Calculated properties

Ni23B6 in Fm-3m, no. 225 was studied in DFT (PBE), where its max. atomic spin moment m_s equals 0.428 μB.
Within DFT (PBEsol), a (110)-oriented B1 NaI surface (11.3 Å film) is found to have a surface energy γ of 0.2 J m⁻².
L12 LaPd3 in Pm-3m was studied in DFT (PBEsol) (remark: doubtful), where its DOS near E_F (about ±0.2 eV) equals 0.243 states/eV per atom.
An atomically thin sheet of SnSSe in C2/m, no. 12 (2 layers) was studied in PBEsol+D3(BJ), where its E_vac − E_VBM equals 6.2 eV.